Computed values

Ac4AlTe3 (space group Pm-3m); r2SCAN+rVV10; states at the Fermi level 0.28 per eV per atom
TiNi12Ga3 intermetallic (space group P4/mmm); DFT-r2SCAN; states at the Fermi level 0.60 per eV per atom